{"formula": "cubic calcium oxide (100) on trirutile magnesium tantalate (100)", "xc": "r2SCAN+rVV10", "interface separation energy [J m⁻²]": 0.40, "shortest distance across the interface [Å]": 2.61, "interface dipole [eV]": -0.49}
{"formula": "rhombohedral molybdenum disulfide (0001) on tetragonal platinum(II) sulfide (112)", "xc": "r2SCAN+rVV10", "interface separation energy [J m⁻²]": 0.39, "shortest distance across the interface [Å]": 2.55, "interface dipole [eV]": -0.51}
{"formula": "P4/mmm Sr2Nb5O9(001) on F-43m ZnSe(110)", "xc": "r2SCAN+rVV10", "remark": "this method failed a lab check: work of separation", "interface separation energy [J m⁻²]": 0.61}
{"formula": "tetragonal silver indium sulfide (103) on tetragonal xenon difluoride (110)", "xc": "r2SCAN+rVV10", "interface separation energy [J m⁻²]": 0.35, "shortest distance across the interface [Å]": 2.16, "interface dipole [eV]": 1.31}